oxygen interstitial in an amorphous HfO2 capacitor stack with TiN(001) electrodes and 5.2 additional O atoms per nm² (2.3 angstrom beneath interface no. 1 within the electrode, 8.6×10¹³ per square centimetre) was studied in PBEsol (remark: one site in one model; the defect moves or rebonds away from this site), where its Bader charge on O equals -1.35 e.